At the r²SCAN level, Ag at the C position in 4H-silicon carbide (P63mc, No. 186) (4H, C(h) site, q = +3) shows a distance between Ag and its 4 nearest Si neighbours of 2.31 Å and a longitudinal force constant Φ_L(Ag–Si) for the 4 Si atoms nearest to Ag of 10.3 eV/Å².